Calculated properties

Q: What does PW91 give for B2 AlCo(1 1 0) surface [Pm-3m] (18.1 Å thick layer)?
A: The calculated band-gap energy is 0.00 eV.
As measured, bulk AlCo (Pm-3m) has a band gap of 0 eV (metallic, no gap).

Q: What does revPBE give for Pb4TeSe3 [Pm-3m] (remark: doubtful: the gap is so narrow that the bands may be crossed or inverted)?
A: The calculated band-gap energy is 0.14 eV.

Task: estimate the GGA-PBEsol result for rock-salt AgCl(1 1 0) surface (9.6 Å thick layer).
Answer: calculated band-gap energy 0.79 eV
In experiments on bulk AgCl (rock-salt, Fm-3m), the band gap is 3.2 eV (300 K, indirect).

Task: estimate the HSE result for zinc-blende CSn [F-43m].
Answer: calculated band-gap energy 1.64 eV